Ga₅Te₆ in C2/m by hybrid DFT (HSE06) -> density of states within about 0.4 eV of the Fermi level 0.255 states/eV per atom
MgVF₆ in Cm by hybrid DFT (HSE06) -> density 2.798 g/cm³, mean distance to the nearest neighbour 1.823 Å, lattice constant a 17.94 Å, lattice constant b 5.501 Å, lattice constant c 7.499 Å, β of the conventional cell 114.4 °